First-principles data

When Al incorporated on the Y sublattice (AlY) in cubic yttrium oxide (space group #206) (charge -1, spin 1/2, on the Y site with 6 O at a mean 2.28 Å, about C1 symmetry, nucleus: Y with 6 O at 2.22 to 2.47 Å, 3.77 Å from the atom with the most spin) is calculated with r2SCAN on HSE06 geometries (remark: hardly checked against measurements for such a metal; the orbital term is left out, and may be large; the isotropic part lacks core polarization), the isotropic ⁸⁹Y hyperfine coupling a is -46.9 MHz and the axial ⁸⁹Y hyperfine coupling b (A∥ = a + 2b) is -4.57 MHz.